K2TiOF4 (P4/mmm) was studied in DFT-r2SCAN, where its computed band-gap energy equals 3.90 eV.
Within GW (G0W0 from r2SCAN), K3NbO4 (Pmn21) is found to have a computed band-gap energy of 6.29 eV.